We ran r2SCAN+rVV10 on the reaction O-H* + O-BH2* → (O)2BH* + H2 (later ligand exchange; following O-H* + BH3 → O-BH2* + H2; the grafted B is bonded to one O and one OH of the surface) on OH-functionalized amorphous SiO2 (4.1 groups/nm²) (lateral cell size 1.45 nm²) (remark: one patch of a glass that a learned potential made) and found that its dTS(H-H) for the new bond is 1.08 Å, its TS bond length of the scissile O-H bond is 1.20 Å, its TS bond length of the scissile B-H bond is 1.34 Å and its lower bound on the imaginary frequency of the transition state is 1345 1/cm.